Calculated properties

Calculations on the (010) Sr$_{2}$Zn$_{3}$O$_{5}$ surface (#71) (8.4 Å slab) with r2SCAN yield an ionization potential of 4.51 eV. With r2SCAN+D3(BJ), we obtain for a sheet of TiP2O6F2 (P-3m1) (2 layers) an ionization potential of 8.17 eV. Calculations on the (0001) Li$_{3}$As surface (#194) (11.7 Å slab) with HSE06 yield an ionization potential of 3.30 eV. With r2SCAN+D3(BJ)-ATM, we obtain for the (010) surface of Rb2PdO2 (Immm) (12.3 Å film) an ionization potential of 2.45 eV. Calculations on the (010) surface of Cu2GeS2Se (Imm2) (11.2 Å film) with r2SCAN yield an ionization potential of 4.67 eV. Calculations on a sheet of In2Te5 (C2/m) (2 layers) with LDA yield an ionization potential of 5.09 eV. Calculations on an isolated sheet of ZrSnS$_{2}$Se$_{2}$ (#12) (3-layer-thick film) with HSE06+D3 yield an ionization potential of 6.69 eV. With r2SCAN, we obtain for a neutral vacancy on the Co sublattice in a sheet of CoCl$_{3}$ (32-atom supercell) an ionization potential of 7.27 eV. Calculations on the (100) Rb$_{2}$KTcO$_{4}$ surface (#82) (12.7 Å slab) with PBEsol yield an ionization potential of 2.78 eV. With sX-LDA, we obtain for the (11-20) HfTeH$_{2}$ surface (#160) (7.1 Å slab) an ionization potential of 5.37 eV. Calculations on a sheet of InSbS (Cm) (1 layer) with HSE06+D3 (remark: doubtful) yield an ionization potential of 6.97 eV. With r2SCAN, we obtain for the (010) CdPbAsP surface (#9) (12.9 Å slab) an ionization potential of 5.11 eV. Calculations on an isolated sheet of In$_{2}$SSe$_{2}$ (#12) (1-layer) with LDA yield an ionization potential of 6.32 eV. With LDA, we obtain for a Sb-on-Se substitution (site 3 of 3) in a sheet of ordered InSe$_{0.75}$S$_{0.25}$ (on 1 of 12 sublattice sites) (remark: doubtful) an ionization potential of 5.83 eV. With WC+SOC, we obtain for the (010) ordered Ga$_{0.2}$Al$_{0.8}$P$_{0.8}$As$_{0.2}$ surface (#8) (7.8 Å slab) an ionization potential of 5.61 eV. Calculations on the (11-20) Ca$_{2}$NBr surface (#166) (3.7 Å slab) with HSE06@PBE yield an ionization potential of 3.68 eV. Calculations on the (001) surface of YBiO4 (P2/c) (10.9 Å film) with HSE06 yield an ionization potential of 8.39 eV. With r2SCAN, we obtain for the (010) NaCNS surface (#62) (10.0 Å slab) an ionization potential of 5.96 eV. Calculations on the (100) Li$_{4}$OBr$_{2}$ surface (#139) (7.8 Å slab) with r2SCAN+D3(BJ)-ATM yield an ionization potential of 5.98 eV. Calculations on the (100) Ca$_{2}$SnO$_{4}$ surface (#55) (14.3 Å slab) with HSE06 yield an ionization potential of 6.56 eV. Calculations on the (010) TlNi$_{3}$O$_{6}$ surface (#12) (12.7 Å slab) with r2SCAN yield an ionization potential of 5.71 eV. With PBEsol, we obtain for the (010) MgCd$_{2}$STe$_{2}$ surface (#8) (11.0 Å slab) an ionization potential of 5.67 eV. With MS1, we obtain for the (100) surface of FrPbBi (Imm2) (10.3 Å film) an ionization potential of 3.18 eV. With r2SCAN+D3(BJ), we obtain for an isolated sheet of GaAlSe$_{3}$ (#36) (2-layer-thick film) an ionization potential of 6.35 eV.